DFT results

Compound; Space group; Case; Method; Remark; Result
AlN (aluminium nitride); P6_3mc; interstitial lithium at an undissociated basal-plane screw dislocation, Burgers vector 1/3⟨11-20⟩, line along ⟨11-20⟩, core structure: shuffle set, in the middle of a six-membered ring, one defect per 12.4 Å of line; HSE06 on r2SCAN geometries; the same calculation in r2SCAN missed its lab check in Si; "binding energy to the dislocation (positive = attractive) at a Fermi level 0.27 eV above the VBM 0.73 eV; binding energy to the dislocation (positive = attractive) at a Fermi level 5.28 eV above the VBM 3.49 eV"
Si (elemental silicon); Fd-3m; interstitial Ca at the perfect 60° dislocation, Burgers vector 1/2⟨110⟩, line along ⟨110⟩, glide plane (111), core structure: glide set, with a 5/7 ring and its core atoms paired along the line, one defect per 15.4 Å of line; dielectric-dependent r2SCAN hybrid on r2SCAN geometries; the same calculation in r2SCAN missed its lab check; Eb to the dislocation (q = +2, Eb > 0 attractive) 2.93 eV
SiC; F-43m; Mo on Si's site at the C core of the 90° Shockley partial, Burgers vector 1/6⟨112⟩, line along ⟨110⟩, glide plane (111), core structure: glide set, with the double-period reconstruction, one defect per 12.3 Å of line; r2SCAN; this method missed its lab check in Si; "binding energy to the dislocation (positive = attractive) at a Fermi level 0.52 eV above the VBM 1.32 eV; binding energy to the dislocation (positive = attractive) at a Fermi level 1.72 eV above the VBM 1.86 eV"
GaAs (gallium monoarsenide); F-43m; Cr substituting for Ga at the Ga-core 60° perfect dislocation, Burgers vector 1/2⟨110⟩, line along ⟨110⟩, glide plane (111), core structure: glide set, with a 5/7 ring and a single period, one defect per 16.0 Å of line; HSE06 on r2SCAN geometries; "the same calculation in r2SCAN missed its lab check in Si; includes the potential of a charged line, which depends on the cell"; "binding energy to the dislocation (positive = attractive) at a Fermi level 0.17 eV above the VBM 0.69 eV; binding energy to the dislocation (positive = attractive) at a Fermi level 1.08 eV above the VBM 0.89 eV"
GaP; F-43m; interstitial H at the P core of the 30° Shockley partial, Burgers vector 1/6⟨112⟩, line along ⟨110⟩, glide plane (111), core structure: glide set, with its core atoms paired along the line, one defect per 15.4 Å of line; r2SCAN; "this method missed its lab check in Si; includes the potential of a charged line, which depends on the cell"; "binding energy to the dislocation (positive = attractive) at a Fermi level 0.29 eV above the VBM 0.70 eV; binding energy to the dislocation (positive = attractive) at a Fermi level 1 eV above the VBM 2.12 eV"
GaN (gallium mononitride); P6_3mc; N-site Se at an a+c mixed threading dislocation (TMD), Burgers vector 1/3⟨11-23⟩, line along [0001], glide plane (1-100), lowest core structure found, one defect per 10.4 Å of line; dielectric-dependent r2SCAN hybrid on r2SCAN geometries; "the same calculation in r2SCAN missed its lab check in Si; may not be converged with the cell's size"; Eb to the dislocation (q = +1, Eb > 0 attractive) 2.79 eV
Mo (molybdenum); Im-3m; P substituting for Mo at a ⟨100⟩ edge dislocation, Burgers vector ⟨100⟩, line along ⟨011⟩, glide plane (011), one defect per 8.9 Å of line; PBEsol; the same calculation in r2SCAN missed its lab check in other metals; binding energy to the dislocation (positive = attractive) 2.61 eV
InP (indium monophosphide); F-43m; Li_i at the P core of the Lomer edge dislocation, Burgers vector 1/2⟨110⟩, line along ⟨110⟩, glide plane (001), core structure: 5/7 ring, one defect per 16.7 Å of line; r2SCAN; "this method missed its lab check in Si; may be much too strong, as the cell's other dislocations add to the shear; only the best place tried, as it's hardly bound or is repelled; includes the potential of a charged line, which depends on the cell; the crystal between the cell's cores is strongly sheared"; Eb to the dislocation (q = +1, Eb > 0 attractive) -0.02 eV
Nb (columbium); Im-3m; Bi_Nb at the 1/2⟨111⟩ screw dislocation, Burgers vector 1/2⟨111⟩, line along ⟨111⟩, one defect per 8.5 Å of line; PBEsol; "the same calculation in r2SCAN missed its lab check in other metals; only the best place tried, as it's hardly bound or is repelled"; binding energy to the dislocation (positive = attractive) -0.08 eV
Pt; Fm-3m; S on Pt's site at the 1/2⟨110⟩ 60° dislocation, Burgers vector 1/2⟨110⟩, line along ⟨110⟩, glide plane (111), one defect per 8.3 Å of line; PBEsol; the same calculation in r2SCAN missed its lab check in other metals; binding energy to the dislocation (positive = attractive) 1.12 eV
AlAs (aluminium arsenide); F-43m; H interstitial at the As-core 30° Shockley partial dislocation, Burgers vector 1/6⟨112⟩, line along ⟨110⟩, glide plane (111), core structure: glide set, with its core atoms paired along the line, one defect per 16.1 Å of line; r2SCAN; "this method missed its lab check in Si; includes the potential of a charged line, which depends on the cell"; "binding energy to the dislocation (positive = attractive) at a Fermi level 0.69 eV above the VBM 1.21 eV; binding energy to the dislocation (positive = attractive) at a Fermi level 1.05 eV above the VBM 1.45 eV"
Ge (germanium); Fd-3m; B substituting for Ge at the 90° Shockley partial, Burgers vector 1/6⟨112⟩, line along ⟨110⟩, glide plane (111), core structure: glide set, with the single-period reconstruction, one defect per 16.1 Å of line; r2SCAN; this method missed its lab check in Si; "binding energy to the dislocation (positive = attractive) at a Fermi level 0.02 eV above the VBM 0.40 eV; binding energy to the dislocation (positive = attractive) at a Fermi level 0.25 eV above the VBM 0.40 eV"
GaSb (gallium(III) antimonide); F-43m; phosphorus on the antimony sublattice at the Sb-core 30° Shockley partial dislocation, Burgers vector 1/6⟨112⟩, line along ⟨110⟩, glide plane (111), core structure: glide set, with its core atoms paired along the line, one defect per 17.3 Å of line; HSE06 on r2SCAN geometries; "the same calculation in r2SCAN missed its lab check in Si; an electronic state is unsure"; Eb to the dislocation (q = 0, Eb > 0 attractive) 0.28 eV
BP (boron monophosphide); F-43m; Cu interstitial at the P-core 30° Shockley partial dislocation, Burgers vector 1/6⟨112⟩, line along ⟨110⟩, glide plane (111), core structure: glide set, with its core atoms paired along the line, one defect per 12.8 Å of line; r2SCAN; "this method missed its lab check in Si; includes the potential of a charged line, which depends on the cell"; "binding energy to the dislocation (positive = attractive) at a Fermi level 0.15 eV above the VBM 0.98 eV; binding energy to the dislocation (positive = attractive) at a Fermi level 1.15 eV above the VBM 2.38 eV"
Zr (zirconium); P6_3/mmc; B in an interstitial site at an edge ⟨a⟩ dislocation on the prismatic plane, Burgers vector 1/3⟨11-20⟩, line along [0001], glide plane (1-100), one defect per 10.2 Å of line; RPBE on PBEsol geometries; the same calculation in r2SCAN missed its lab check in other metals; binding energy to the dislocation (positive = attractive) 0.21 eV
Ta (elemental tantalum); Im-3m; substitutional Rh on the Ta site at the 1/2⟨111⟩ 71° mixed dislocation, Burgers vector 1/2⟨111⟩, line along ⟨111⟩, glide plane (110), one defect per 8.5 Å of line; r2SCAN on PBEsol geometries; this method missed its lab check; binding energy to the dislocation (positive = attractive) 0.43 eV
Au (gold); Fm-3m; Au-site Fe impurity at the 60° dislocation (b = 1/2⟨110⟩), Burgers vector 1/2⟨110⟩, line along ⟨110⟩, glide plane (111), one defect per 8.7 Å of line; RPBE on PBEsol geometries; the same calculation in r2SCAN missed its lab check in other metals; binding energy to the dislocation (positive = attractive) 0.05 eV
BAs (boron monoarsenide); F-43m; Au_B substitutional defect at a 30° Shockley partial with As core, Burgers vector 1/6⟨112⟩, line along ⟨110⟩, glide plane (111), core structure: glide set, with its core atoms paired along the line, one defect per 13.5 Å of line; HSE06 on r2SCAN geometries; the same calculation in r2SCAN missed its lab check in Si; "binding energy to the dislocation (positive = attractive) at a Fermi level 0.12 eV above the VBM 2.15 eV; binding energy to the dislocation (positive = attractive) at a Fermi level 1.16 eV above the VBM 2.20 eV"
ZnSe (zinc monoselenide); F-43m; substitutional Cu on the Zn site at a perfect screw dislocation, Burgers vector 1/2⟨110⟩, line along ⟨110⟩, lowest core structure found, one defect per 16.0 Å of line; r2SCAN; this method missed its lab check in Si; "binding energy to the dislocation (positive = attractive) at a Fermi level 0.12 eV above the VBM 0.41 eV; binding energy to the dislocation (positive = attractive) at a Fermi level 1.77 eV above the VBM 0.24 eV"
ZnO (zinc monoxide); P6_3mc; Hg substituting for Zn at an a-type threading edge dislocation (TED), Burgers vector 1/3⟨11-20⟩, line along [0001], glide plane (1-100), core structure: 8 ring, one defect per 10.4 Å of line; dielectric-dependent r2SCAN hybrid on r2SCAN geometries; the same calculation in r2SCAN missed its lab check in Si; Eb to the dislocation (q = 0, Eb > 0 attractive) 0.98 eV
BN (boron nitride); F-43m; substitutional Ga on the B site at a perfect screw dislocation, Burgers vector 1/2⟨110⟩, line along ⟨110⟩, lowest core structure found, one defect per 10.2 Å of line; HSE06 on r2SCAN geometries; the same calculation in r2SCAN missed its lab check in Si; Eb to the dislocation (q = 0, Eb > 0 attractive) 1.08 eV
Al (aluminium); Fm-3m; Al-site Re impurity at the 60° dislocation (b = 1/2⟨110⟩), Burgers vector 1/2⟨110⟩, line along ⟨110⟩, glide plane (111), one defect per 8.5 Å of line; PBEsol; the same calculation in r2SCAN missed its lab check; binding energy to the dislocation (positive = attractive) 0.13 eV
Ag (metallic silver); Fm-3m; Nb_Ag at the 1/2⟨110⟩ edge dislocation, Burgers vector 1/2⟨110⟩, line along ⟨112⟩, glide plane (111), one defect per 9.9 Å of line; r2SCAN on PBEsol geometries; "this method missed its lab check; only the best place tried, as it's hardly bound or is repelled"; binding energy to the dislocation (positive = attractive) -0.03 eV
Co (cobalt metal); P6_3/mmc; Sb_Co at a basal <a>-type edge dislocation, Burgers vector 1/3⟨11-20⟩, line along ⟨1-100⟩, glide plane (0001), one defect per 8.7 Å of line; r2SCAN on RPBE geometries; "this method missed its lab check in other metals; this method wrongly puts fcc cobalt below hcp"; binding energy to the dislocation (positive = attractive) 0.24 eV